Calculated properties

## low quartz (SiO<sub>2</sub>), C substitutional on Si adjacent to a Cu interstitial
HSE06 hybrid DFT results
remark: C_Si–Cu_i(-3) can rearrange into a lower defect; the host may rearrange around C_Si–Cu_i(-3); some electrons of C_Si–Cu_i(-3) may be the host's own; C_Si–Cu_i(-3) may not be converged; C_Si–Cu_i can rearrange into a lower defect
net spin moment (charge -3): 0 μB

## hexagonal ScCuGe (No. 189), neutral Sc-site vacancy, in the scandium-rich limit
r2SCAN meta-GGA results
defect formation energy: 3.4 eV